First-principles data

| Compound | Symmetry | System | Method | Result |
|---|---|---|---|---|
| kesterite ZnAg2GeS4 | - | (110)-oriented surface, half a plane of AgZn termination above S | r2SCAN meta-GGA | outer atoms move out from slab middle (Zn) -1.00 Å; outer atoms move out from slab middle (Ag) -0.70 Å |
| VRh$_{2}$Zn | Pmmm, no. 47 | (011) surface, terminated by VZn over 2 Rh | r2SCAN meta-GGA | outer atoms move out from slab middle (Zn) 0.13 Å; outer atoms move out from slab middle (V) -0.10 Å |